Simulation summary

formula & space group & functional & mean atomic volume [Å³ per atom] \\
\hline
Cu2 O3 Pd1 & C2/c & r²SCAN+U & 11.3 \\
BiCu4O3 & P-1 & r²SCAN+rVV10 & 13.2 \\
LaAu3Zn5 & P63/m & DFT-r2SCAN & 18.2 \\
Be3 Co2 Fe7 & Immm & DFT-r2SCAN & 10.6 \\